Simulation summary

When La2O3 (C-form, Ia-3) is measured, the optical gap is 5.6 eV (film, onset of strong absorption, UV absorption edge). We ran PBEsol on hexagonal La2O3 [P-3m1] and found that its theoretical smallest valence-to-conduction band gap at the same k-point is 3.859 eV.